Simulation summary

otherwise passivated Si(001)-(2×1):H surface, reaction Br* + H* → HBr(g) (recombinative desorption) at facing atoms of two dimer rows (Si-Br and Ge-H), lateral cell size 2.36 nm² | HSE06-D3(BJ)//r2SCAN+rVV10 (remark: its k-points omit Γ, so the gap may be too wide) | calculated thin-slab band gap including surface states before the reaction: 2.40 eV | pre-reaction HOMO level of the slab relative to E$_{vac}$: -5.72 eV | vacuum-aligned lowest empty level of the slab before the surface reaction: -3.32 eV | calculated thin-slab E$_{g}$ including surface states after reaction and desorption of any gaseous byproduct: 1.39 eV | vacuum-referenced highest occupied level of the reacted slab once any volatile product has desorbed: -5.31 eV | energy of the slab's lowest unoccupied state relative to the vacuum level after reaction and removal of any gas-phase product: -3.92 eV
amorphous SiO$_{2}$ with 4.1 × 10¹⁴ OH groups/cm², reaction O-H* + O-BH2* → (O)2BH* + H2 (later ligand exchange; following O-H* + BH3 → O-BH2* + H2; the grafted B is bonded to one O and one OH of the surface), lateral cell size 1.45 nm² | r2SCAN+rVV10 (remark: one patch of a glass that a learned potential made) | calculated thin-slab band gap including surface states before the reaction: 5.65 eV | calculated energy gap of the thin slab including surface states at the reaction's saddle point: 5.46 eV | calculated thin-slab E$_{g}$ including surface states after reaction and desorption of any gaseous byproduct: 6.38 eV
Ge(111) with a single fluorine atom chemisorbed on each first-layer germanium atom, etch step H(g) → H (on the site's neighbour Ge), with the surface's Ge-Ge parted (the first reaction of H• near the Ge-Ge back bond of (*Ge)3GeF), 1.25 nm² slab model | HSE06-D3(BJ)//r2SCAN+rVV10 (remark: a structure isn't fully relaxed; its k-points omit Γ, so the gap may be too wide) | calculated band gap of the thin slab before the reaction step, including surface states: 1.72 eV | E$_{HOMO}$ (slab, before reaction, vs. vacuum): -7.72 eV | LUMO level of the slab before the etch step (E$_{vac}$ = 0): -6.00 eV
H/Si(100)-(2×1) with H-Si-Si-H dimers, etch step F2(g) → F (on the site's neighbour Si) + F (on the site's own Si), with the surface's Si-Si parted (the first reaction of F2 near the Si-Si dimer bond of (*Si)2(*SiH)SiH; doped with As; As in place of a subsurface Si, two bonds from the site), 1.18 nm² slab model | HSE06-D3(BJ)//r2SCAN+rVV10 (remark: a state is metallic, and so sensitive to the k-mesh; its electronic state is in doubt; its k-points omit Γ, so the gap may be too wide) | calculated band gap of the thin slab before the reaction step, including surface states: 0.00 eV
amorphous Si3N4 with 4.3 F and 4.3 NH per nm², etch step (*N)2(*NH)SiF + HF(g) + NH3(g) → (*N)2SiF2···*NH2 + NH3(g) (HF adding across the Si-N back bond (to *NH), with NH3 as the proton's relay), at the Si that starts bonded to F at 1.59, N at 1.69, N at 1.80 and N at 1.84 Å, 1.16 nm² cell | HSE06-D3(BJ)//r2SCAN+rVV10 (remark: one patch of a glass that a learned potential made; one site of one small amorphous model; the surface is metastable, as it has a lower form) | calculated band gap of the thin slab before the reaction step, including surface states: 4.97 eV | E$_{HOMO}$ (slab, before reaction, vs. vacuum): -6.93 eV | LUMO level of the slab before the etch step (E$_{vac}$ = 0): -1.96 eV
InGaZnO$_{4}$ (amorphous, clean surface), etch step (*Br)(*O)2ZnBr → the surface without it + ZnBr2(g) (ZnBr2 leaving; once the site has reacted with 2 HBr), at the Zn that starts bonded to O at 1.92, O at 2.03, Br at 2.33 and Br at 2.63 Å, whose 1.92 Å bond breaks, whose 2.03 Å bond breaks, 1.16 nm² cell | r2SCAN+rVV10 (remark: one patch of a glass that a learned potential made) | calculated band gap of the thin slab before the reaction step, including surface states: 1.79 eV
amorphous Si$_{2}$N$_{2}$O surface with 1.7 NH$_{2}$/nm², 3.4 OH/nm² and 3.4 NH/nm², etch step (*N)(*O)2Si(OH) + H2O(g) → (*O)2Si(OH)2 + *NH (H2O breaking the Si-N back bond), at the Si atom initially coordinated to three O at 1.62, 1.63 and 1.63 Å and one N at 1.71 Å, breaking the 1.71 Å bond, 1.18 nm² supercell | r2SCAN+rVV10 (remark: one patch of a glass that a learned potential made; one site of one small amorphous model; the surface is metastable, as it has a lower form) | calculated band gap of the thin slab before the reaction step, including surface states: 4.45 eV | calculated E$_{gap}$ (thin slab, incl. surface states, TS): 4.43 eV
fluorinated bixbyite Y$_{2}$O$_{3}$(111) surface with 3.1 bridging F/nm², etch step *YF2 + *O + HF(g) + HF(g) → *YF2-F + *O-H + HF(g) (HF splitting its H-F bond over YF2 and O, with a second HF as the proton's relay), 1.94 nm² slab model | HSE06-D3(BJ)//r2SCAN+rVV10 | calculated band gap of the thin slab before the reaction step, including surface states: 5.15 eV | E$_{HOMO}$ (slab, before reaction, vs. vacuum): -6.79 eV | LUMO level of the slab before the etch step (E$_{vac}$ = 0): -1.63 eV | calculated band gap E$_{g}$ of the thin slab after reaction (surface states included, any gas-phase product removed): 5.17 eV | E$_{HOMO}$ of the reacted slab (E$_{vac}$ = 0, any gas product removed): -7.12 eV | lowest unoccupied energy level of the slab relative to vacuum after the reaction step and removal of any gaseous product: -1.95 eV
wurtzite ZnO(10$\bar{1}$0), fluorinated, F coverage 11.9 nm⁻², etch step *ZnF + *O + HF(g) + HF(g) → *ZnF-F + *O-H + HF(g), where F is shared with Zn and Zn (HF splitting its H-F bond over ZnF and O, with a second HF as the proton's relay), initial-state d(Zn–O) = 1.88, 1.93, 1.99 Å, d(Zn–F) = 2.05 Å, 1.34 nm² surface cell | HSE06-D3(BJ)//r2SCAN+rVV10 (remark: the saddle covers only a later part of the step; the saddle may be that of another motion; the surface is metastable, as it has a lower form) | calculated E$_{gap}$ (thin slab, incl. surface states, TS): 2.98 eV
bare GaAs(110) slab, etch step CHF3(g) → CHF2 (on 1 As) + F (on 1 Ga) (CHF3 breaking its C-F bond), 1.35 nm² slab model | r2SCAN+rVV10 (remark: its k-points omit Γ, so the gap may be too wide) | calculated band gap of the thin slab before the reaction step, including surface states: 1.69 eV | calculated E$_{gap}$ (thin slab, incl. surface states, TS): 1.67 eV | calculated bandgap of the thin slab with surface states in the adsorbed-product configuration: 1.66 eV